Calculated properties

Within RPBE//rev-vdW-DF2, the reaction Ru(C6H6)(tmm)* + O* → Ru(CH2C(CH)CH2)(C6H6)* + OH* on Ru(0001) precovered with 10.1 O per nm² (1.59 nm² cell, tmm: trimethylenemethane) (remark: the clean surface's cell may differ in width) is found to have a TS energy shift, covered minus clean surface, gas-referenced of 1.18 eV.
the reaction Rh(EtCp)(cod)* + O* → Rh(cyclo[C(CHCH3)CHCHCHCH])(cod)* + OH* on Rh(111) precovered with 7.6 O per nm² (1.57 nm² cell, cod: 1,5-cyclooctadiene) was studied in rev-vdW-DF2 (remark: this method missed its lab check on clean surfaces' barriers; the layer has a lower arrangement that the search missed; the search may have missed a lower arrangement of the layer; it binds differently on the clean surface; the clean surface's cell may differ in width), where its TS energy shift, covered minus clean surface, gas-referenced equals 0.82 eV.
the splitting of surface-bound CH3OH into surface-bound CH3O and one hydrogen adatom on iridium (211) precovered with methylcyclopentadienyl at an areal density of 1.6 nm⁻² (1.82 nm² surface supercell) was studied in optB88-vdW//rev-vdW-DF2 (remark: the same calculation in rev-vdW-DF2 missed its lab check on clean surfaces' barriers; the clean surface's cell may differ in width), where its TS energy shift, covered minus clean surface, gas-referenced equals -0.01 eV.
the dissociation of adsorbed CH3OH into adsorbed CH3O and H on Mo(110) at an EtCp precoverage of 2.3 nm⁻² (1.75 nm² surface supercell) was studied in rev-vdW-DF2 (remark: this method missed its lab check on clean surfaces' barriers; it binds differently on the clean surface; the clean surface's cell may differ in width), where its TS energy shift, covered minus clean surface, gas-referenced equals 0.50 eV.
Within rev-vdW-DF2, the reaction CoCp(CO)2* → Co(CO)2* + (Cp)* on Si-terminated CoSi2(111) precovered with 6.1 Co per nm² (1.49 nm² surface supercell) (remark: this method missed its lab check on clean surfaces' barriers; DFT didn't follow the whole path; the clean surface's value is doubtful) is found to have a TS energy shift, covered minus clean surface, gas-referenced of -1.54 eV.